{"compound": "BiMg₂VO₆", "space_group": "Pnma, orthorhombic", "method": "r2SCAN", "bismuth electric field gradient (Vzz) [×10²¹ V/m²]": -38.4, "Bi-site field-gradient asymmetry parameter": 0.30, "magnitude of the Bi quadrupole coupling constant [MHz]": 392, "frequency of the uppermost Bi NQR line [MHz]": 64.8, "vanadium electric field gradient (Vzz) [×10²¹ V/m²]": -0.92, "V-site field-gradient asymmetry parameter": 0.68}